{"formula": "Mn substituting for Al at the coincidence interface of Al-terminated θ-CuAl2(001) with Ti(0001)", "case": "lowest-energy site, 1 solute per 1.08 nm², 3:15 coincidence of surface cells, 15° rotation, Ti strained 0.1% and -3.6%", "xc": "r2SCAN", "remark": "an idealized interface, with no sites tried inside the Ti; the partner has distorted; the host has moments that may be an artifact; the interface was relaxed in a higher electronic state", "shortest Mn-Cu distance from the solute [Å]": 2.61, "shortest Mn-Al distance from the solute [Å]": 2.69, "Hirshfeld magnetic moment of the Mn solute [μB]": 3.77, "Voronoi volume of the Mn solute [Å³]": 15.6}